{"formula": "monoclinic LiSbS2", "sg": "C2/c", "xc": "r²SCAN+rVV10", "me* [mₑ]": 0.24}
{"formula": "tetragonal YZnAsO", "sg": "P4/nmm", "case": "carriers: electrons", "xc": "HSE06 with spin-orbit coupling where it matters", "me* [mₑ]": 0.45}